compound & space group & functional & result \\
\hline
cubic KBr(100) deposited on cubic K$_{2}$Se(111) & - & r2SCAN+rVV10 & ideal work of separation (W$_{sep}$) 0.252 J/m²; shortest interatomic distance across the interface 3.17 Å; interface dipole potential 0.719 eV \\
cubic NaCl(100) deposited on cubic Xe(100) & - & r2SCAN+rVV10 & ideal work of separation (W$_{sep}$) 0.111 J/m²; shortest interatomic distance across the interface 3.66 Å; interface dipole potential 0.128 eV \\
TaAl & R-3m & r2SCAN & net magnetic moment μ 0.00 μB/atom \\
hexagonal ZrTe(11$\bar{2}$0) deposited on cubic NaCl(100) & - & r2SCAN+rVV10 & shortest interatomic distance across the interface 2.74 Å; interface dipole potential 1.84 eV \\